DFT results

PET-MAD, on a structure that it relaxed and DFT didn't gives the (001) surface plane of tetragonal TmRuSi (thulium ruthenium silicide) (P4/nmm) a CO adsorption energy from relaxation with a machine-learned potential of -1.61 eV.